compound & space group & case & functional & result \\
\hline
CuPtCaGe$_{2}$ & I$\bar{4}$m2, tetragonal & - & HSE & calculated E$_{gap}$ 0.00 eV \\
Al$_{3}$Ga$_{2}$P$_{4}$As & Imm2, orthorhombic & at 8 GPa & GFN1-xTB (tight binding) & atomic volume 19.9 Å³ per atom \\